Computed values

With r²SCAN+rVV10 with PBEsol's Born charges and ε∞, we obtain for perovskite-type SrTiO3 ((111) film clamped to the lattice of SrRuO3, space group Cc, pseudocubic axes a ≤ b ≤ c, single domain at 0 K and fixed strain) (remark: this method missed its lab check; functionals disagree on whether it's polar; seems to include a switch that may be irreversible; the cell is polar, so this may be a frozen ferroelectric's response; r2SCAN+rVV10 missed a lab check of how strain shifts anatase's soft mode; omits the quantum motion that keeps real SrTiO3 non-polar) an electric-field-induced polarisation at 1 MV/cm along the softer of the two film-normal directions of 43.85 μC/cm² and an energy stored per unit volume at a through-thickness field of 1 MV/cm of the softer polarity of 4.73 J/cm³.

Calculations on the dissociation of adsorbed SiH3 into adsorbed SiH2 and H on Cu(111) with harmonic transition-state theory on RPBE//rev-vdW-DF2 yield a log10 k_f(200 °C) in s⁻¹ of 7.8, a log10 k_f(300 °C) in s⁻¹ of 8.6, a log10 k_f(400 °C) in s⁻¹ of 9.2 and a log10 of the reverse rate coefficient in s⁻¹ per surface site at 300 °C, for unit coverages of the reacting species of 10.7.

Calculations on the Co solute–vacancy exchange jump into a neighboring Nb site of Nb (niobium) (Im-3m, cubic) (jump distance 2.86 Å, fractional displacement (0.5, 0.5, 0.5)) with r²SCAN + a wind-force scattering model (remark: this method missed its lab check; rough, as its electronic state may switch along the path; its sign is often wrong in transition metals) yield an electromigration wind-force coefficient K, Z*_wind × ρ, with j parallel to the jump vector (negative = force in the direction of electron flow) of 75 micro-ohm cm.

With RPBE//rev-vdW-DF2, we obtain for the (10-11) surface plane of NbSi2 (niobium disilicide) (P6_422, hexagonal) (outer planes as cut: Si/NbSi/Nb/NbSi at depths of 0.0/0.5/1.1/1.7 Å) (remark: not checked against measurements) a WF of 4.34 eV. In the lab, NbSi2 (P6222) shows a work function of 4.2 eV.